Simulation summary

Within TPSS, the (11$\bar{2}$0) surface plane of Cd$_{3}$Se$_{2}$Te in P3m1, no. 156 (4.4 Å film) is found to have a calculated smallest direct gap of 2.102 eV. The (10-11) surface of AuAg in R-3m (10.1 Å film) was studied in GGA-PBEsol, where its density of states within about 0.2 eV of the Fermi level equals 0.266 states/eV per atom. Ta$_{2}$NbV$_{3}$N$_{6}$ in P$\bar{6}$, no. 174 was studied in PET-MAD-S 1.6 (machine-learned potential), where its elastic Debye temperature equals 692.7 K. TiMo$_{4}$ in I4/m, no. 87 was studied in GGA-PBE, where its lattice constant a equals 7.067 Å, its lattice constant c equals 3.152 Å, its density equals 9.107 g/cm³, its mean distance to the nearest neighbour equals 2.727 Å and its shortest distance between two atoms equals 2.720 Å.